Computed values

We ran GGA-PBEsol on the AlB2-type UB<sub>2</sub>(10-11) surface (11.0 Å slab) and found that its density of states within about 0.2 eV of the Fermi level is 1.254 states/eV per atom. When Pb<sub>Mg</sub> in Au<sub>2</sub>Sc<sub>3</sub>Mg (Pmc2<sub>1</sub>, orthorhombic) (1 in every 4 substituted) is calculated with GGA-PBEsol, the density of states within about 0.4 eV of the Fermi level is 0.708 states/eV per atom. We ran HSE06 hybrid DFT on the (001) surface of Mg2C3 (Pnnm) (3.7 Å film) and found that its electron affinity is 2.0 eV. When neutral V<sub>Ir</sub> (next to 12 Ir) in RhIr<sub>7</sub> (Fm-3m, cubic) (32-atom supercell) is calculated with DFT-LDA, the density of states within about 0.4 eV of the Fermi level is 1.031 states/eV per atom. We ran GGA-PBEsol on the BiInCs<sub>2</sub>I<sub>6</sub>(10-10) surface (R-3, rhombohedral) (5.1 Å slab) and found that its surface energy is 0.1 J/m². We ran HSE06 hybrid DFT on the (010) surface of AuAsTe4 (C2/m) (6.3 Å film) (remark: doubtful: this k-mesh is coarse for a metal) and found that its ionization potential is 5.2 eV. We ran N12 on the Sn<sub>4</sub>Cu(101) surface (P4/nbm, tetragonal) (6.4 Å slab) and found that its work function is 3.8 eV. When K2NiF4-type CoK<sub>2</sub>F<sub>4</sub> is calculated with HSE06 hybrid DFT, the largest spin moment on one atom is 2.762 μB. We ran HSE06 hybrid DFT on ZrHf<sub>2</sub>S<sub>3</sub>Se<sub>3</sub> (R3, rhombohedral) and found that its calculated widest gap near the Fermi level is 1.377 eV and its calculated gap between filled and empty levels is 1.377 eV. When neutral O<sub>i</sub> in NiPt<sub>2</sub>Mg (P4/mmm, tetragonal) (32-atom supercell) is calculated with HISS, the net spin moment of the cell is 8.88 μB and the largest spin moment on one atom is 1.456 μB. We ran HISS on Sb substituting for Nb (next to 2 C and 4 N) in TiNb3C2N2 (I4/mmm) (1 in 12) and found that its density of states within about 0.4 eV of the Fermi level is 0.280 states/eV per atom. We ran HISS on the CaLi<sub>2</sub>Br<sub>4</sub>(110) surface (C2/m, monoclinic) (4.0 Å slab) and found that its electron affinity is 2.2 eV. We ran HSE06@PBE on the ordered Hg<sub>0.5</sub>Mg<sub>0.5</sub>Te(11-20) surface (R3m, rhombohedral) (4.6 Å slab) and found that its calculated band gap is 2.6 eV. We ran r2SCAN meta-GGA on the Mn<sub>2</sub>SrF<sub>6</sub>(010) surface (C2/m, monoclinic) (4.1 Å slab) (remark: not the ground state) and found that its electron affinity is 2.3 eV. As measured, AlScO3 (perovskite, Pnma) has a shear modulus of 140 GPa (isotropic aggregate value), a longitudinal speed of sound of 10.08 km/s (isotropic aggregate value) and a transverse speed of sound of 5.72 km/s (isotropic aggregate value). When AlScO<sub>3</sub> (P2<sub>1</sub>/m, monoclinic) is calculated with GGA-PBEsol, the shear modulus (Hill average) is 72.77 GPa, the Young's modulus (Hill average) is 188.6 GPa, the Poisson's ratio (Hill average) is 0.296, the longitudinal speed of sound in a polycrystal is 8.627 km/s and the transverse speed of sound in a polycrystal is 4.644 km/s. When neutral As<sub>Ga</sub> (site 1 of 4) in Ga<sub>9</sub>NAs<sub>8</sub> (P31m, trigonal) (36-atom supercell) is calculated with GGA-PBEsol, the calculated gap between filled and empty levels is 0.139 eV.